Calculated properties

At the DFT (r2SCAN) level, CLYC (CLYC) shows an E_f of -2.5 eV/atom.
At the LAK level, BaCaMg2In2 [P-3m1] shows an E_f of -0.4 eV/atom.